With PET-MAD-S 1.6 (machine-learned potential), we obtain for CdAlPSe (R3m) a formation energy of -0.7 eV per atom.
Calculations on RhScAl₂S₆ (R3̄, No. 148) with DFT-HSE06 yield a formation energy of -1.2 eV per atom.